Relaxed structures from a DFT study of N on O's site near the interface of SiO2 on Si3N4

They can include metastable forms and reference structures, such as a clean host or a free molecule. Learned potentials proposed many of the starting structures, and made any amorphous part.

A periodic cell (H11N82O74Si97, charge +2, net moment 1 μB), relaxed in r2SCAN:
264
Lattice="11.3 0 0 0 11.3 0 0.0291 0.0511 25.4063" pbc="T T T"
O 6.314 10.142 0.138
Si 6.885 8.624 0.224
N 1.819 6.485 0.322
Si 3.215 9.739 0.291
O 10.524 10.587 0.307
O 8.994 5.897 0.382
N 10.73 7.87 0.427
Si 9.645 2.237 0.65
O 4.959 5.905 0.752
N 4.199 8.373 0.805
O 11.085 2.942 0.93
N 1.681 9.273 0.872
Si 1.153 2.005 1.037
Si 6.11 4.796 1.064
N 3.779 11.148 1.09
N 8.306 3.072 1.246
Si 3.497 3.824 1.299
Si 5.509 10.912 1.268
Si 10.031 6.614 1.385
N 6.26 1.04 1.61
O 2.55 2.548 1.646
N 9.277 0.859 1.838
N 5.098 3.531 1.777
N 6.639 7.957 1.827
Si 1.557 6.133 1.932
Si 10.638 11.112 1.86
Si 7.778 1.577 2.041
N 11.228 5.519 1.988
N 0.673 0.891 2.227
N 2.736 4.963 2.332
Si 5.042 8.419 2.349
N 7.115 5.271 2.419
Si 1.316 9.191 2.561
Si 5.53 2.157 2.728
Si 8.043 3.871 2.737
N 5.214 10.051 2.801
Si 7.417 6.906 2.912
N 9.164 7.075 2.925
H 10.28 9.047 2.913
N 10.991 9.769 2.858
Si 3.765 11.017 2.877
N 1.504 7.542 3.067
N 7.107 2.534 3.397
Si 10.998 4.628 3.424
H 3.637 6.892 3.446
N 2.39 10.183 3.511
N 4.311 1.264 3.637
N 9.484 3.892 3.695
N 4.444 7.456 3.67
H 9.699 1.491 3.826
Si 0.705 1.712 3.823
N 0.889 3.443 3.752
Si 2.405 4.252 3.839
N 10.457 1.339 4.476
Si 9.702 6.741 4.55
N 6.87 7.24 4.606
N 2.447 5.678 4.737
N 11.189 5.996 4.651
Si 1.367 6.924 4.702
N 1.948 1.152 4.913
N 3.441 3.522 5.008
Si 3.527 1.853 5.101
Si 5.257 7.118 5.122
Si 1.887 10.723 5.079
H 7.412 2.382 5.183
N 8.553 5.514 5.299
Si 9.054 3.884 5.386
N 0.332 10.394 5.675
Si 10.288 0.306 5.77
N 8.049 2.65 5.948
N 9.278 7.787 5.866
Si 3.295 4.97 5.973
Si 7.824 6.843 5.994
N 4.866 5.662 6.062
N 1.848 7.703 6.209
N 3.082 10.148 6.226
H 10.92 4.904 6.269
N 8.921 10.683 6.277
H 5.549 10.578 6.468
N 10.21 4.247 6.598
N 5.05 8.202 6.559
N 4.196 1.514 6.678
Si 3.312 8.539 6.776
Si 9.322 9.101 6.91
Si 4.283 11.123 6.99
N 10.748 0.863 7.292
N 2.276 5.176 7.378
N 7.01 6.55 7.45
Si 0.371 10.648 7.376
Si 7.457 2.471 7.548
Si 5.801 5.255 7.481
N 6.059 3.536 7.647
Si 1.817 6.795 7.736
N 7.714 9.162 7.761
Si 7.994 10.908 7.766
N 6.792 0.86 7.917
Si 6.385 8.124 7.948
N 10.77 9.299 7.959
Si 4.661 2.538 8.089
N 1.635 0.218 8.156
N 0.553 3.189 8.236
Si 10.223 3.818 8.258
N 3.191 7.693 8.308
Si 0.524 1.503 8.405
N 8.915 2.73 8.498
Si 1.949 4.075 8.643
N 4.216 10.837 8.71
N 3.245 3.08 8.872
N 4.897 5.543 8.876
N 0.598 6.963 8.941
N 8.888 11.191 9.2
Si 5.662 0.37 9.255
Si 0.245 8.619 9.314
Si 4.304 7.017 9.483
N 5.623 8.148 9.502
Si 2.598 10.979 9.456
Si 9.4 1.492 9.615
N 10.19 4.916 9.556
H 5.217 4.958 9.641
N 5.09 1.864 9.704
N 1.718 9.534 9.865
N 11.095 1.318 9.97
H 9.342 4.896 10.107
N 1.683 4.822 10.172
Si 0.236 5.759 10.215
N 6.479 10.648 10.296
Si 3.564 2.306 10.435
N 2.412 1.004 10.674
Si 8.057 11.193 10.702
N 10.907 8.701 10.893
Si 5.864 9.16 10.892
N 8.433 1.6 10.998
N 3.834 6.505 11.047
H 8.786 7.087 11.032
Si 0.64 0.887 11.398
Si 2.905 5.021 11.376
Si 1.18 9.22 11.483
N 3.668 3.49 11.712
N 11.148 6.271 11.835
Si 9.955 7.569 11.781
O 7.048 8.759 11.948
N 4.452 9.195 11.922
N 8.708 10.774 12.248
Si 3.757 7.654 12.345
N 0.953 10.693 12.272
N 2.024 8.012 12.401
Si 9.078 1.192 12.52
N 10.782 1.621 12.602
O 2.199 5.412 12.789
O 5.6 4.765 12.925
Si 1.13 6.621 12.954
Si 7.44 9.956 13.034
N 6.088 11.081 13.036
Si 4.535 3.558 13.274
N 9.608 8.186 13.332
Si 4.606 10.271 13.341
O 3.256 11.156 13.525
O 5.413 2.258 13.587
H 10.202 8.978 13.558
O 8.04 1.651 13.698
N 4.648 7.069 13.759
Si 1.697 10.764 13.816
Si 6.01 5.979 13.924
O 7.454 6.775 13.892
Si 6.503 1.16 13.98
Si 0.116 1.913 14.152
O 1.219 3.082 14.174
O 0.814 6.894 14.523
Si 8.411 7.955 14.544
O 0.887 0.568 14.628
O 3.606 3.766 14.622
O 1.521 9.426 14.666
N 7.567 9.459 14.673
N 4.842 9.562 14.91
O 10.262 2.228 15.21
O 6.194 5.171 15.324
Si 4.51 7.932 15.262
Si 2.252 3.296 15.428
O 6.377 0.541 15.486
Si 1.518 8.03 15.473
Si 6.279 10.201 15.664
O 3.039 7.629 15.836
O 9.129 7.776 15.971
O 2.43 1.869 16.231
O 5.638 7.413 16.326
O 1.521 4.362 16.456
Si 6.333 5.979 16.722
Si 10.238 2.008 16.812
O 10.504 5.792 16.823
O 0.797 8.253 16.886
O 8.744 1.556 17.151
Si 9.31 6.793 17.245
O 0.083 0.969 17.251
O 7.828 6.11 17.332
O 6.149 9.959 17.264
Si 1.689 0.903 17.37
Si 0.21 4.671 17.415
O 1.969 10.58 17.472
O 10.583 3.369 17.578
O 5.463 5.149 17.756
Si 1.209 9.269 18.102
O 4.678 2.796 18.348
Si 7.966 1.797 18.54
O 7.272 3.262 18.579
Si 5.825 10.777 18.638
O 6.829 0.707 18.712
O 2.255 1.588 18.727
Si 5.793 3.913 18.731
O 9.678 7.513 18.662
O 11.086 9.728 18.731
O 4.367 0.166 18.763
O 0.598 5.129 18.902
Si 3.824 1.654 19.121
O 2.081 8.404 19.19
Si 9.98 8.857 19.539
O 9.048 1.507 19.7
O 8.558 9.582 19.772
O 6.025 9.843 19.952
O 5.718 4.604 20.185
O 3.84 6.576 20.206
Si 0.735 4.985 20.503
Si 2.504 7.478 20.473
O 3.933 2.131 20.66
O 1.819 3.806 20.734
Si 7.371 9.848 20.858
O 1.323 6.445 20.952
O 10.617 8.756 21.045
Si 4.827 5.611 21.08
Si 8.959 1.001 21.232
O 10.651 4.563 21.304
Si 3.127 3.245 21.502
O 7.664 11.329 21.5
O 10.236 0.082 21.606
O 2.882 8.476 21.708
O 8.942 2.419 22.029
O 3.957 4.562 21.972
O 5.797 6.518 21.985
O 7.284 8.709 22.015
Si 10.838 9.976 22.118
Si 10.034 3.548 22.449
O 1.113 10.29 22.374
O 2.651 2.432 22.796
Si 6.824 7.394 22.856
Si 2.185 9.225 22.943
O 11.267 2.658 22.987
O 8.106 6.482 23.283
O 10.117 9.465 23.48
Si 1.394 2.879 23.662
O 9.343 4.308 23.721
O 1.44 4.552 23.848
O 1.265 8.166 23.777
O 3.661 6.62 23.96
O 3.222 9.833 24.056
Si 8.338 5.355 24.43
N 6.13 7.779 24.39
Si 2.574 5.515 24.538
H 9.559 1.758 24.703
O 1.486 1.816 24.893
O 6.922 4.766 25.023
N 3.535 4.218 25.06
Si 4.701 7.186 25.096
Si 9.97 9.269 25.061
Si 1.085 7.996 25.362
O 8.462 8.89 25.388

A periodic cell (H11N82O74Si97, charge +1, net moment 2 μB), relaxed in r2SCAN:
264
Lattice="11.3 0 0 0 11.3 0 0.0291 0.0511 25.4063" pbc="T T T"
O 6.312 10.136 0.145
Si 6.881 8.617 0.239
N 1.816 6.481 0.326
Si 3.216 9.73 0.304
O 10.519 10.582 0.307
O 8.998 5.895 0.38
N 10.726 7.864 0.427
Si 9.64 2.229 0.653
O 4.96 5.895 0.752
N 4.197 8.364 0.818
O 11.084 2.933 0.915
N 1.678 9.27 0.874
Si 1.152 1.998 1.037
Si 6.114 4.789 1.071
N 3.779 11.14 1.097
N 8.305 3.07 1.25
Si 3.497 3.818 1.302
Si 5.508 10.904 1.28
Si 10.028 6.61 1.397
N 6.259 1.035 1.612
O 2.552 2.538 1.636
N 9.273 0.853 1.831
N 5.099 3.522 1.775
N 6.636 7.948 1.834
Si 1.556 6.13 1.941
Si 10.635 11.108 1.865
Si 7.775 1.574 2.046
N 11.227 5.511 1.988
N 0.672 0.884 2.221
N 2.732 4.954 2.327
N 7.119 5.266 2.419
Si 5.038 8.409 2.373
Si 1.317 9.186 2.569
Si 5.528 2.15 2.736
Si 8.045 3.868 2.746
N 5.216 10.046 2.807
Si 7.413 6.901 2.931
N 9.164 7.073 2.925
H 10.277 9.044 2.927
N 10.989 9.764 2.855
Si 3.765 11.011 2.89
N 1.501 7.538 3.064
N 7.106 2.529 3.398
Si 10.999 4.628 3.433
H 3.688 6.833 3.469
N 2.388 10.179 3.513
N 4.311 1.258 3.642
N 0.886 3.435 3.741
N 9.486 3.883 3.701
N 4.446 7.462 3.696
Si 0.708 1.703 3.827
Si 2.402 4.244 3.841
H 9.689 1.548 3.865
N 10.46 1.323 4.471
N 11.194 5.996 4.646
Si 9.706 6.743 4.557
N 6.878 7.237 4.606
N 2.45 5.67 4.727
Si 1.381 6.924 4.71
N 1.95 1.143 4.908
N 3.437 3.516 4.996
Si 3.523 1.854 5.11
Si 1.895 10.711 5.095
H 7.408 2.393 5.196
Si 5.263 7.157 5.174
N 8.556 5.521 5.285
Si 9.055 3.895 5.398
N 0.331 10.396 5.675
Si 10.288 0.302 5.775
N 9.284 7.788 5.869
N 8.051 2.658 5.955
Si 3.315 4.974 5.966
N 4.879 5.642 6.046
Si 7.827 6.841 5.998
N 1.87 7.706 6.199
N 3.085 10.145 6.234
H 10.932 4.894 6.279
N 8.92 10.684 6.276
H 5.559 10.667 6.433
N 5.094 8.26 6.541
N 10.218 4.24 6.599
N 4.178 1.531 6.688
Si 3.374 8.524 6.782
Si 9.311 9.101 6.919
Si 4.287 11.131 6.978
N 10.748 0.865 7.295
N 2.273 5.175 7.367
N 7.013 6.549 7.444
Si 0.373 10.648 7.378
Si 5.796 5.261 7.467
Si 7.454 2.477 7.556
N 6.063 3.537 7.657
Si 1.834 6.807 7.734
N 7.709 9.161 7.76
Si 7.984 10.903 7.761
N 6.795 0.868 7.926
Si 6.337 8.141 7.88
N 10.768 9.304 7.961
Si 4.662 2.547 8.094
N 1.638 0.224 8.153
N 0.559 3.186 8.246
Si 10.23 3.814 8.257
N 3.184 7.692 8.311
Si 0.528 1.504 8.404
N 8.919 2.731 8.5
Si 1.954 4.082 8.634
N 4.217 10.844 8.705
N 3.244 3.082 8.88
N 4.898 5.538 8.874
N 0.593 6.968 8.936
N 8.888 11.188 9.194
Si 5.659 0.375 9.252
Si 0.246 8.621 9.312
Si 2.597 10.975 9.449
Si 4.295 7.021 9.456
N 5.616 8.153 9.478
Si 9.402 1.488 9.606
N 10.195 4.911 9.557
H 5.261 4.983 9.643
N 5.089 1.867 9.714
N 1.698 9.554 9.874
N 11.094 1.314 9.97
H 9.34 4.907 10.096
N 1.687 4.828 10.167
Si 0.239 5.765 10.203
N 6.475 10.652 10.298
Si 3.561 2.306 10.432
N 2.411 1.001 10.679
Si 8.056 11.191 10.69
N 10.897 8.701 10.892
Si 5.862 9.151 10.862
N 8.434 1.598 10.993
N 3.839 6.508 11.039
H 8.783 7.072 11.039
Si 0.646 0.882 11.389
Si 2.91 5.03 11.363
Si 1.168 9.227 11.478
N 3.663 3.491 11.714
N 11.151 6.266 11.833
Si 9.958 7.562 11.773
O 7.041 8.756 11.94
N 4.456 9.194 11.915
N 8.704 10.772 12.243
Si 3.753 7.656 12.328
N 0.938 10.694 12.282
N 2.022 8.022 12.406
Si 9.077 1.188 12.511
N 10.779 1.62 12.601
O 2.207 5.42 12.784
O 5.604 4.761 12.926
Si 1.133 6.624 12.944
Si 7.432 9.955 13.017
N 6.082 11.082 13.036
Si 4.53 3.558 13.264
N 9.61 8.18 13.328
Si 4.602 10.267 13.326
H 10.192 8.986 13.538
O 3.251 11.149 13.528
O 5.409 2.26 13.594
O 8.039 1.65 13.693
N 4.647 7.07 13.754
Si 1.69 10.763 13.814
Si 6.007 5.981 13.917
O 7.455 6.772 13.896
Si 6.502 1.16 13.973
Si 0.114 1.912 14.144
O 1.212 3.088 14.177
O 0.816 6.89 14.52
Si 8.411 7.958 14.534
O 0.894 0.576 14.634
O 3.605 3.768 14.622
O 1.507 9.433 14.68
N 7.566 9.459 14.662
N 4.84 9.563 14.905
O 10.263 2.229 15.211
O 6.189 5.175 15.323
Si 4.508 7.934 15.251
Si 2.251 3.301 15.422
O 6.379 0.543 15.484
Si 1.516 8.028 15.466
Si 6.279 10.202 15.649
O 3.038 7.634 15.832
O 9.124 7.782 15.969
O 2.43 1.877 16.234
O 5.63 7.416 16.329
O 1.52 4.366 16.457
Si 6.328 5.984 16.716
Si 10.241 2.01 16.809
O 10.498 5.792 16.821
O 0.801 8.245 16.887
O 8.747 1.558 17.153
Si 9.305 6.797 17.238
O 0.084 0.972 17.257
O 7.824 6.114 17.332
O 6.155 9.962 17.255
Si 1.691 0.904 17.365
Si 0.208 4.674 17.409
O 1.968 10.58 17.472
O 10.583 3.371 17.578
O 5.467 5.149 17.756
Si 1.21 9.265 18.097
O 4.684 2.797 18.35
Si 7.97 1.796 18.542
O 7.276 3.261 18.586
Si 5.83 10.776 18.628
O 6.833 0.708 18.713
O 2.259 1.584 18.725
Si 5.797 3.915 18.732
O 9.676 7.513 18.66
O 11.087 9.724 18.73
O 4.373 0.165 18.759
O 0.595 5.133 18.898
Si 3.828 1.653 19.118
O 2.082 8.406 19.192
Si 9.982 8.855 19.54
O 9.052 1.501 19.701
O 8.561 9.58 19.775
O 6.029 9.842 19.945
O 5.72 4.608 20.185
O 3.838 6.577 20.208
Si 0.734 4.984 20.499
Si 2.503 7.48 20.475
O 3.933 2.13 20.658
O 1.821 3.807 20.723
O 1.321 6.444 20.949
Si 7.371 9.844 20.858
O 10.619 8.753 21.045
Si 4.827 5.612 21.082
Si 8.962 0.996 21.234
O 10.651 4.559 21.299
Si 3.124 3.244 21.499
O 7.664 11.327 21.498
O 10.237 0.075 21.608
O 2.879 8.474 21.713
O 8.944 2.416 22.026
O 3.957 4.559 21.968
O 5.795 6.52 21.986
O 7.277 8.707 22.015
Si 10.838 9.969 22.125
O 1.113 10.284 22.379
Si 10.035 3.548 22.45
O 2.645 2.43 22.788
Si 6.819 7.394 22.866
O 11.269 2.659 22.983
Si 2.185 9.218 22.955
O 8.102 6.481 23.284
O 10.115 9.459 23.482
Si 1.394 2.88 23.666
O 9.34 4.312 23.712
O 1.441 4.553 23.844
O 1.261 8.16 23.781
O 3.66 6.616 23.967
O 3.224 9.825 24.063
Si 8.336 5.355 24.436
N 6.125 7.777 24.396
Si 2.572 5.513 24.548
H 9.546 1.762 24.702
O 1.488 1.811 24.888
O 6.922 4.762 25.022
N 3.533 4.212 25.061
Si 4.698 7.181 25.109
Si 9.966 9.262 25.069
Si 1.082 7.992 25.37
O 8.455 8.881 25.379

A periodic cell (H11N82O74Si97, charge +1), relaxed in r2SCAN:
264
Lattice="11.3 0 0 0 11.3 0 0.0291 0.0511 25.4063" pbc="T T T"
O 6.286 10.129 0.121
Si 6.872 8.616 0.211
N 1.789 6.517 0.295
Si 3.202 9.73 0.282
O 10.491 10.586 0.331
O 8.931 5.933 0.403
N 10.7 7.882 0.405
Si 9.671 2.223 0.657
O 4.903 5.884 0.741
N 4.176 8.361 0.801
N 1.663 9.29 0.865
O 11.126 2.879 0.957
Si 6.049 4.782 1.036
Si 1.195 1.919 1.07
N 3.775 11.131 1.099
N 8.325 3.073 1.237
Si 3.36 3.759 1.227
Si 5.507 10.907 1.258
Si 10.007 6.626 1.377
N 6.25 1.037 1.582
N 5.013 3.488 1.642
O 2.532 2.48 1.842
N 6.622 7.956 1.816
N 9.253 0.85 1.868
Si 1.538 6.128 1.895
Si 10.605 11.095 1.889
Si 7.763 1.591 2.028
N 11.203 5.52 1.965
N 0.65 0.838 2.269
N 2.71 4.952 2.294
Si 5.019 8.396 2.344
N 7.053 5.259 2.4
Si 1.304 9.186 2.559
Si 5.486 2.166 2.671
Si 8.017 3.882 2.715
N 5.198 10.039 2.78
Si 7.389 6.887 2.901
N 9.135 7.071 2.912
H 10.271 9.003 2.915
N 10.97 9.737 2.867
Si 3.754 11.02 2.888
N 1.494 7.535 3.041
N 7.05 2.562 3.355
Si 10.973 4.629 3.408
H 3.654 6.839 3.437
N 2.386 10.17 3.512
N 4.322 1.244 3.637
N 9.454 3.898 3.679
N 4.42 7.456 3.673
H 9.681 1.527 3.847
Si 0.69 1.71 3.829
N 0.851 3.445 3.764
Si 2.382 4.227 3.796
N 10.439 1.348 4.489
Si 9.678 6.737 4.542
N 11.171 6.004 4.63
N 6.846 7.246 4.589
N 2.429 5.657 4.7
Si 1.362 6.915 4.677
N 1.944 1.146 4.908
N 3.429 3.512 4.964
Si 3.523 1.851 5.088
Si 5.235 7.14 5.145
Si 1.884 10.719 5.081
H 7.364 2.429 5.177
N 8.529 5.531 5.264
Si 9.037 3.912 5.38
N 0.321 10.402 5.669
Si 10.275 0.307 5.769
N 9.254 7.799 5.85
N 8.019 2.676 5.932
Si 3.292 4.959 5.933
N 4.855 5.64 6.032
Si 7.805 6.84 5.976
N 1.859 7.695 6.18
N 3.07 10.147 6.229
H 10.929 4.864 6.253
N 8.911 10.69 6.28
H 5.543 10.643 6.436
N 5.064 8.236 6.534
N 10.223 4.202 6.574
N 4.175 1.529 6.677
Si 3.342 8.526 6.764
Si 9.295 9.099 6.907
Si 4.274 11.131 6.974
N 10.742 0.862 7.292
N 2.263 5.165 7.349
N 6.993 6.55 7.429
Si 0.365 10.643 7.368
Si 7.442 2.481 7.535
Si 5.779 5.26 7.454
N 6.047 3.539 7.651
Si 1.816 6.797 7.712
N 7.693 9.164 7.755
Si 7.974 10.904 7.76
N 6.787 0.868 7.921
Si 6.332 8.136 7.883
N 10.755 9.303 7.953
Si 4.652 2.543 8.086
N 1.627 0.215 8.152
Si 10.219 3.811 8.228
N 0.551 3.178 8.257
N 3.167 7.693 8.3
Si 0.52 1.495 8.406
N 8.907 2.728 8.485
Si 1.95 4.08 8.627
N 4.208 10.844 8.7
N 3.236 3.079 8.874
N 4.879 5.544 8.859
N 0.583 6.962 8.92
Si 5.651 0.375 9.249
N 8.877 11.192 9.195
Si 0.238 8.614 9.301
Si 2.592 10.974 9.445
N 10.188 4.905 9.536
Si 4.283 7.023 9.455
N 5.604 8.155 9.474
Si 9.387 1.497 9.603
H 5.23 4.978 9.624
N 5.08 1.866 9.708
N 1.698 9.542 9.863
N 11.083 1.306 9.967
H 9.327 4.911 10.066
N 1.682 4.831 10.155
Si 0.229 5.76 10.192
N 6.469 10.653 10.293
Si 3.554 2.305 10.43
N 2.4 1.001 10.672
Si 8.046 11.197 10.697
N 10.896 8.697 10.883
Si 5.86 9.153 10.865
N 8.428 1.604 10.992
N 3.831 6.505 11.034
H 8.779 7.075 11.025
Si 0.637 0.879 11.396
Si 2.902 5.025 11.36
Si 1.167 9.218 11.473
N 3.651 3.486 11.712
N 11.145 6.265 11.82
Si 9.95 7.561 11.768
O 7.047 8.762 11.932
N 4.457 9.19 11.916
N 8.702 10.779 12.243
Si 3.753 7.651 12.33
N 0.942 10.686 12.273
N 2.018 8.013 12.394
Si 9.073 1.196 12.514
N 10.781 1.621 12.604
O 2.195 5.412 12.777
O 5.584 4.756 12.922
Si 1.125 6.619 12.942
Si 7.437 9.953 13.025
N 6.087 11.079 13.034
Si 4.514 3.553 13.274
N 9.606 8.18 13.319
Si 4.612 10.26 13.336
H 10.199 8.974 13.542
O 3.257 11.137 13.518
O 5.393 2.252 13.594
O 8.026 1.663 13.682
N 4.649 7.069 13.748
Si 1.698 10.753 13.811
Si 6.009 5.976 13.907
O 7.453 6.773 13.867
Si 6.495 1.16 13.975
Si 0.107 1.901 14.162
O 1.175 3.101 14.228
O 0.812 6.888 14.515
Si 8.411 7.945 14.532
O 0.915 0.574 14.621
O 3.583 3.763 14.623
O 1.511 9.42 14.667
N 7.571 9.452 14.666
N 4.852 9.561 14.914
O 10.231 2.141 15.216
O 6.208 5.172 15.306
Si 4.515 7.929 15.252
O 6.387 0.54 15.482
Si 2.241 3.3 15.458
Si 1.519 8.02 15.47
Si 6.291 10.2 15.671
O 3.043 7.623 15.82
O 9.13 7.745 15.955
O 2.444 1.869 16.246
O 5.644 7.41 16.317
O 1.532 4.361 16.504
Si 6.333 5.972 16.71
Si 10.248 1.965 16.825
O 10.516 5.787 16.856
O 0.816 8.242 16.891
O 8.78 1.48 17.216
Si 9.31 6.783 17.248
O 0.117 0.957 17.269
O 7.823 6.104 17.334
O 6.186 9.975 17.278
Si 1.722 0.891 17.389
O 10.566 3.354 17.541
Si 0.207 4.654 17.46
O 1.997 10.566 17.469
O 5.442 5.129 17.714
Si 1.245 9.254 18.109
O 4.684 2.793 18.385
O 7.281 3.267 18.5
Si 7.988 1.813 18.579
Si 5.808 3.915 18.709
O 9.665 7.523 18.654
O 11.123 9.705 18.747
Si 5.864 10.783 18.666
O 4.401 0.157 18.77
O 6.861 0.717 18.772
O 2.285 1.561 18.75
O 0.556 5.063 18.961
Si 3.849 1.638 19.163
O 2.14 8.404 19.183
Si 10.004 8.845 19.552
O 9.034 1.635 19.787
O 8.597 9.594 19.796
O 6.076 9.865 19.991
O 5.809 4.643 20.143
O 3.879 6.553 20.187
Si 2.549 7.458 20.463
Si 0.81 4.942 20.566
O 3.975 2.08 20.705
O 1.956 3.808 20.672
O 1.354 6.449 20.907
Si 7.427 9.879 20.897
Si 4.888 5.606 21.059
O 10.642 8.707 21.052
Si 9.063 1.022 21.284
O 10.765 4.471 21.388
O 7.755 0.051 21.547
Si 3.192 3.233 21.542
O 10.326 11.337 21.496
O 2.935 8.444 21.711
O 5.834 6.557 21.946
O 4.094 4.524 21.961
O 7.319 8.741 22.056
Si 10.891 9.953 22.091
O 9.213 2.338 22.203
O 1.166 10.265 22.32
Si 10.24 3.537 22.643
O 2.723 2.472 22.851
Si 6.837 7.408 22.86
Si 2.221 9.209 22.926
O 8.106 6.487 23.294
O 0.16 2.841 23.402
O 1.5 4.878 23.354
O 10.15 9.514 23.469
O 9.354 4.325 23.778
O 1.267 8.187 23.765
Si 1.712 3.108 23.941
O 3.684 6.576 23.961
O 3.243 9.822 24.051
Si 8.321 5.355 24.442
Si 2.463 5.566 24.435
N 6.115 7.766 24.39
H 9.554 1.723 24.726
O 1.633 1.718 24.972
O 6.893 4.762 25.01
Si 9.952 9.287 25.043
N 2.862 4.039 25.077
Si 4.683 7.162 25.095
Si 1.056 8.016 25.347
O 8.436 8.909 25.33
